Calculated properties

compound & symmetry & system & method & remark & result \\
\hline
Cs$_4$Rb$_4$ZnHgBi$_4$ & No. 12 & - & WC & - & calculated electronic band gap 0.41 eV \\
BaCaAsH & No. 186 & on the lattice of BaCaPH & GW (G0W0@HSE06) & - & calculated minimum direct band gap 2.893 eV \\
URhSn$_5$ & No. 123 & - & PBEsol+SOC & - & DOS near E$_F$ (about ±0.2 eV) 1.175 states/eV per atom; maximum local spin moment 1.700 Bohr magnetons; maximum on-site orbital magnetic moment (absolute value) 2.155 Bohr magnetons \\
V$_7$Ni & No. 229 & - & MEAM (force field) & without LO-TO splitting & maximum zone-center phonon frequency (no LO-TO splitting) 329 cm⁻¹ \\